DFT results

Calculations on HfTiNbGa in P4mm with HSE06 (remark: without LO-TO splitting) yield a highest Γ-point phonon frequency of 258 cm⁻¹.